First-principles data

| compound | system | method | remark | result |
|---|---|---|---|---|
| homogeneous gas reaction in which IrCl3 and Zn(C2H5)2 swap ligands to yield Ir(C2H5)Cl2 and Zn(C2H5)Cl | - | ωB97X-D3(BJ) | a species has a lower, rearranged form | interatomic distance R(Ir-C) of the newly created bond in the first product 2.02 angstrom; Mayer bond index for the Ir-C bond formed in the first product 0.98; net atomic charge of Ir in the first product by Hirshfeld partitioning 0.24 e |
| the transition state of the gas-phase silylation Ir(MeCp)(cod) + SiH4 → Ir(SiH3)(cod) + MeCpH | singlet path, step 2 of 2; MeCpH: 1-methylcyclopentadiene, cod: 1,5-cyclooctadiene | ωB97X-D3(BJ) | - | length of the Ir–C bond that is cleaved in the reaction 2.09 angstrom; Ir–C Mayer BO (bond cleaved in the reaction) 1.60; length of the H–Si bond that is cleaved in the reaction 2.56 angstrom; H–Si Mayer BO (bond cleaved in the reaction) 0.10; Ir–Si distance (bond formed in the reaction) 2.40 angstrom; MBO of the Ir–Si bond that forms in the reaction 0.83 |